With DFT-r2SCAN, we obtain for AlGa₂PAs₂ (Imm2, No. 44) a computed band gap of 1.6 eV.

With MACE-MPA-0 (machine-learned potential), we obtain for a neutral vacancy on the palladium sublattice (8-fold site) in Pd₈AuSn₆ intermetallic (R-3, No. 148) (30-atom cell, chemical potentials of the pure elements) a formation energy of 0.9 eV.

Calculations on a (100) film of YPdAs (about 14 Å thick (on the ordered crystal's own axes), with Sc for the outermost Y) with DFT-PBEsol yield a work function of 2.7 eV.

With DFT-r2SCAN, we obtain for a neutral iron antisite on the platinum site in Fe₅CoPt₂ intermetallic (I4/mmm, No. 139) (32 atoms/cell) a density of states within about 0.4 eV of the Fermi level of 0.805 states/eV per atom, a spin polarisation near the Fermi level of -67.92 %, a net spin moment of the cell of 70.38 μB and a largest spin moment on one atom of 2.986 μB.